First-principles data

When Zn-Sn co-doped wurtzite AlN with 4.17% Zn and 4.17% Sn on the cation sites (zero stress, one Al44Zn2Sn2N48 special quasirandom structure (SQS)) is calculated with HSE (remark: this method missed its lab check), the calculated electronic band gap (counting any defect levels) is 4.55 eV.
We ran RPBE//rev-vdW-DF2 on CHCHCCHC(a) → CHCCHC(a) + CH(a) on the cobalt (0001) surface and found that its barrier height from the adsorbed reactant to the transition state is 1.21 eV.
When a polar o-phase (Pca21) HfO2 (110) film with 8 layers of metal ions and vacuum on both sides (c-axis polarization, 5 H2O added to each side of the slab, in-plane cell area 36 Å²) is calculated with one-shot HSE06 on r2SCAN+rVV10 orbitals and geometries (remark: this method missed its lab check; some molecules are loosely bound and turn easily; sensitive to the arrangement of H; the k-mesh can miss a band edge), the ionization energy from the bulk VBM at the surface with the higher vacuum level is 6.67 eV and the ionization energy from the bulk VBM at the surface with the lower vacuum level is 6.48 eV.
When bcc W is calculated with r2SCAN + Boltzmann transport, the electron mean free path λ at 295 K, from the ρλ product and the phonon-limited resistivity is 18.0 nm and the λe (current-weighted, T = 295 K) is 19.9 nm.
We ran rev-vdW-DF2 on CCHCHCHCHC on CsCl-type RuSi(110) terminated by both Ru and Si and found that its d(C_ads–Si_surf), shortest is 1.80 Å, its d(C_ads–Ru_surf), shortest is 2.08 Å and its longest intra-adsorbate C-C bond length is 1.48 Å.
We ran a collision-limit estimate on PBE0-D3(BJ) on the gas-phase reaction AlMe(NH2)2 → Al(NH2)2 + Me (remark: not checked against measurements) and found that its maximum possible log10 k∞ at 200 °C, k∞ in s⁻¹ is -19.6, its maximum possible log10 k∞ at 300 °C, k∞ in s⁻¹ is -13.0 and its maximum possible log10 k∞ at 400 °C, k∞ in s⁻¹ is -8.4.
When LuPd2Si2 (I4/mmm, No. 139) is calculated with HSE (remark: not checked against measurements), the ρ₀λ product along a (constant mean free path approximation) is 14.7 ×10⁻¹⁶ Ω m², the c-axis ρ₀λ figure of merit in the constant-mean-free-path approximation is 7.53 ×10⁻¹⁶ Ω m² and the direction-averaged ρ₀λ product (constant mean free path approximation) is 11.1 ×10⁻¹⁶ Ω m².
When a Ga atom (neighbours O at 1.78, 1.82, 1.89 and 2.00 Å; nearest metal Ga at 2.75 Å; 2.42 Å from the defect) at an O vacancy (charge +1; the missing O was bonded to 2 Ga and 1 Zn; nearest metals Ga at 1.5 Å, Zn at 2.3 Å, Ga at 2.4 Å, Ga at 3.0 Å and Ga at 3.1 Å) in amorphous Ga-Zn oxide (Ga:Zn = 2:1) is calculated with r²SCAN (remark: not checked against measurements; a learned potential made the glass; this method's Ga and In couplings were 30 to 70% too small in two measured radicals; the isotropic part lacks core polarization; this form is never the stable one in HSE06), the A_iso(⁶⁹Ga) is 29.7 MHz, the smallest-magnitude principal value of the ⁶⁹Ga hyperfine tensor is 18.6 MHz, the ⁶⁹Ga HFC tensor principal value of intermediate magnitude is 18.9 MHz and the gallium-69 principal hyperfine parameter A of largest magnitude is 51.6 MHz.
When a Zn atom (neighbours O at 1.90, 1.94, 2.03 and 2.04 Å; nearest metal In at 2.87 Å; 4.36 Å from the defect) at an O vacancy holding two H (charge +1; as two H on metals; the missing O was bonded to 2 In and 1 Ga; nearest metals Ga at 1.7 Å, In at 2.0 Å, In at 2.4 Å, Ga at 3.3 Å and Zn at 3.9 Å) in low-density a-InGaZnO4 model with ρ = 4.75 g·cm⁻³ is calculated with r²SCAN (remark: a learned potential made the glass; the structure isn't a minimum in HSE06; this form is never the stable one in HSE06), the site-projected s spin magnetisation (PAW sphere) is 0.003 electrons, the p-orbital spin population in the atom's PAW sphere is 0.004 electrons and the d-projected spin population within the atomic PAW sphere is 0.002 electrons.
We ran HSE on V_N near the SiO2/GaN(1-100) interface (in GaN, 1.8 Å from interface 2, bonded to 4 Ga atoms) (remark: one site in one model; one charge is only metastable; the defect moves or rebonds away from this site; this method missed its lab check) and found that its trap energy ET − EV for the +1/-1 transition, with respect to the a-SiO2 valence band is 4.92 eV and its conduction band minimum of amorphous SiO2 minus the (+1/-1) charge transition level is 2.56 eV.
When the gas-phase dissociation SH(NEt2) → SH + NEt2 is calculated with B2GP-PLYP-D3(BJ)//ωB97X-D3(BJ) (remark: not checked against measurements), the BDE(0 K) is 2.43 eV.
We ran DD-r2SCAN on boron at an interstitial site (B_i) in 4H-SiC (P6_3mc, No. 186) (spin magnetic moments of 1 and 0 μB in charge states 0 and -1, respectively) (remark: one charge is never the lowest (negative U)) and found that its mass-weighted lattice relaxation ΔQ between the 0 and -1 charge states is 2.10 amu^½ Å and its maximum atomic displacement between charge states 0 and -1 is 0.35 Å.
When the reaction Ru(tmm)(CO)3 → Ru(tmm)(CO)2* + CO* (Ru(tmm)(CO)3 = tricarbonyl(trimethylenemethane)ruthenium) at a full inhibitor layer of butylphosphonic acid (bound by BuPO3H2 → PC4H10O3* + ½ H2; 5.4 per nm²) on bare Cu(111) slab (1.48 nm² surface unit cell) is calculated with rev-vdW-DF2//r2SCAN+rVV10 (remark: not checked against measurements; a higher saddle may lie on the way; a surface atom is drawn up, over an unknown barrier; an unconfirmed saddle; the inhibitors move aside, over an unknown barrier), the transition-state energy relative to the separated reactants is 2.86 eV, the activation energy from the adsorbed state is 3.17 eV and the shift of the transition-state energy by the inhibitor, inhibited less uninhibited surface, each at its best site is 2.93 eV.
When the gas-phase reaction MoOF4 + Si(OH)2(OSiH3)2 → MoO(OSi(OH)(OSiH3)2)F3 + HF (second reactant: a molecular model of a geminal silanol; surface modeled: silica) is calculated with ωB97M-V//ωB97X-D3(BJ) (ωB97X-V for some structures) (remark: not checked against measurements), the ΔH‡ (298 K, singlet path, vs. separated reactants) is 5.6 kJ/mol.
When a Ga atom (bonded to 4 O; 3.61 Å from the defect) at an O vacancy (charge 0; the missing O was bonded to 3 Ga; nearest metals Ga at 1.6 Å, Ga at 1.6 Å, Ga at 1.9 Å, Ga at 3.4 Å and Ga at 3.5 Å) in non-crystalline Ga2O3 is calculated with r²SCAN (remark: such values missed their lab check; a learned potential made the glass), the quadrupole interaction constant C_Q of the ⁷¹Ga nucleus is 19.7 MHz and the quadrupolar asymmetry parameter ηQ is 0.38.
We ran scalar-relativistic CCSD(T) on an isolated Ar⁰–Ca⁰ atom pair (lowest-energy state found, separate α and β spatial orbitals) (remark: unlike r2SCAN's) and found that its net number of unpaired spins at a separation of 0.2 Å is 0.00 and its net number of unpaired spins at a separation of 0.25 Å is 0.00.
When SiI3CH3(ads) → CH3(ads) + SiI3(ads) on Si-terminated t-MoSi2(112) is calculated with harmonic transition-state theory on rev-vdW-DF2 (remark: this method missed its lab check on barriers; the surface itself rearranges; only an estimate, as no saddle converged; further bonds break past the saddle), the log10(kf/s⁻¹) at 200 °C is 10.9, the log10(kf/s⁻¹) at 300 °C is 11.3, the log10(kf/s⁻¹) at 400 °C is 11.6, the 300 °C reverse rate constant per site at unit coverages, log10(k/s⁻¹) is 0.4 and the log10 of the reaction probability per gas-surface collision at 300 °C is -0.1.
When substitutional silver (Ag_Rh) in Rh (Fm-3m, No. 225) is calculated with RPBE (remark: the same calculation in PBEsol missed its lab check), the elastic dipole P, with Pij = P δij (positive for expansion of the host) is 5.3 eV.
When Au on Si's site next to interstitial C in diamond cubic Si (Fd-3m) (charge -2, spin 1/2, about Cs symmetry, nucleus: Si with 1 C at 1.81 Å and 3 Si at 2.34 to 2.42 Å, 1.81 Å from the atom with the most spin) is calculated with PBEsol on HSE06 geometries (remark: another electronic state than HSE06's; the isotropic part lacks core polarization), the Fermi-contact hyperfine coupling a for silicon-29 is 2.15 MHz and the anisotropic part b of the silicon-29 hyperfine interaction (where A∥ = a + 2b) is 0.04 MHz.
When AlCl2I adsorbed on Al/Ni-terminated NiAl(110) is calculated with optB88-vdW//rev-vdW-DF2 (remark: the same calculation in rev-vdW-DF2 missed its lab check; a pose with a barely broken bond is lower; some starts fell apart, so it may be short-lived), the Ead (negative = bound) is -1.83 eV and the formation energy taking Al(s), HCl(g), HI(g) and H2(g) as the reference states is -5.00 eV.
We ran RPBE//rev-vdW-DF2 on the reaction TaI5(g) + 2 SiCl4(g) + 13/2 H2(g) → TaSi2(s) + 8 HCl(g) + 5 HI(g) (remark: this method missed its lab check, putting depositions too far uphill) and found that its ΔE_elec of reaction is 7.30 eV, its reaction free energy ΔG(T = 200 °C, pi = 1 bar for each gas) is 4.47 eV, its reaction free energy ΔG(T = 300 °C, pi = 1 bar for each gas) is 3.90 eV and its reaction free energy ΔG(T = 400 °C, pi = 1 bar for each gas) is 3.35 eV.
When CH3C(O)OOH + GeF3(SnH3) → CH3COOH + GeF3(OSnH3) (in water) (undissociated species, c = 1 mol/L, pure H2O as implicit solvent only) is calculated with DLPNO-CCSD(T)/CBS//B3LYP-D4 plus ωB97M-V/SMD solvation (remark: checked against only a few measurements), the ΔG_rxn at 25 °C is -338.1 kJ/mol.
We ran PBE0-D3(BJ)//ωB97X-D3(BJ) on gaseous SiEtF3 (name: ethyltrifluorosilane) (remark: this method's mean absolute error is over its lab check's limit; the ion is at best metastable; a dipole-bound anion wouldn't show in this basis) and found that its AEA is -0.81 eV.
When interstitial F in TiAl (P4/mmm) (most stable site, F next to 1 Al and 4 Ti) is calculated with r²SCAN (remark: run without spin, though r2SCAN would give the crystal moments), the closest F-Al contact is 1.81 Å, the closest F-Ti contact is 2.17 Å and the distance from F to the nearest ideal Al lattice site is 1.40 Å.
When a wurtzite Al0.67Sc0.33N(0001) film sandwiched between two W(110) electrodes under short-circuit boundary conditions (8 cation planes thick, ordered alloy with zigzag chains of the rarer cation, bcc W strained to fit the film, abrupt single-domain model, at the interface that the polarization points away from) is calculated with r2SCAN+rVV10 (remark: not checked against measurements), the vertical distance between the outermost film cations and the electrode's surface plane is 2.57 Å, the intralayer buckling of the electrode's 1st layer is 0.25 Å, the Bader charge summed over the near half of the electrode, per interface area is 3.34 e/nm², the mean Bader charge q_Bader of the film's outermost N is -2.01 e and the maximum protrusion of film nitrogen beyond the film's outermost cations is 0.91 Å.
We ran HSE06 ΔSCF on a Si atom (bonded to 1 H at 1.70 Å and 3 C at 1.80 to 1.83 Å; bonded to the added H; 6.1 Å into the 4H-SiC from the interface at the Si face (0001) of 4H-SiC) at interstitial H (charge +1; 4.5 Å into the 4H-SiC from the interface at the Si face (0001) of 4H-SiC) in a stack of SiO2 on the polar faces of 4H-SiC (remark: atoms' shifts narrowly missed their lab check; one small model of the interface; the frozen core made Si's shifts 12% too large in test molecules) and found that its ΔEB(Si 2p) relative to the mean EB inside the 4H-SiC without the defect is 1.30 eV.
When [MoOF5(OH)]²⁻ in aqueous solution (pentagonal-bipyramidal environment, total spin 0) is calculated with ωB97M-V/SMD//B3LYP-D4 with no outer waters, the orbital energy of the HOMO is -10.631 eV, the E(LUMO) (may correspond to a diffuse state) is -0.024 eV, the implicit-solvent free energy of solvation is -850.5 kJ/mol and the μ about the COM is 3.26 D.
When interstitial helium at an intrinsic stacking fault on the (111) plane of Ge (Fd-3m, No. 227) (charge state 0) is calculated with r2SCAN (VASP), the Bader charge on He at the most stable fault site is -0.1 e, the closest helium–germanium contact at the energetically preferred site inside the fault is 2.662 Å, the QTAIM charge of He at a site remote from the fault is -0.1 e, the smallest helium–germanium separation well away from the fault is 2.507 Å and the V_rel (far from the fault) is 4.2 Å³.
When the gas-phase reaction GeMe4 + HF → GeMe3F + CH4 is calculated with ωB97M-V//PBE0-D3(BJ), the ΔH_rxn at 298 K is -98.3 kJ/mol, the reaction Gibbs free energy at 298 K and 1 bar is -101 kJ/mol, the reaction Gibbs free energy at 500 K and 1 bar is -102 kJ/mol and the reaction Gibbs free energy at 700 K and 1 bar is -102 kJ/mol.
When a Cl atom (bonded to Mo, and to Mo of the surface; one of 2 alike) of intact adsorbed MoCl5 on Mo(110) (clean surface) (adsorbed at a surface density of 0.89 × 10¹⁴ per cm²) is calculated with PBEsol ΔSCF on r2SCAN+rVV10 geometries (remark: not checked against measurements; may be in another magnetic state; at best metastable, as a reacted form is lower), the Cl 2p3/2 core-electron binding energy shift (ΔCEBE) relative to Cl bound to H in an isolated HCl molecule once the adsorbate-free substrate's work function is added is -3.94 eV.
We ran optB88-vdW//rev-vdW-DF2 on the surface dissociation step PF2* + * → PF* + F* on Al/Rh-terminated RhAl(110) (remark: the same calculation in rev-vdW-DF2 missed its lab check; the saddle has no imaginary mode on a rigid slab) and found that its barrier height from the adsorbed reactant to the transition state is 0.26 eV.
We ran PBE0-D3(BJ)//ωB97X-D3(BJ) on the gas-phase dissociative ionization e⁻ + RhI4 → RhI3 + I⁺ + 2 e⁻ (remark: not checked against measurements; includes a large, rough spin-orbit shift; a ground state's spin is unsure) and found that its thermochemical threshold Eth(0 K) is 11.91 eV.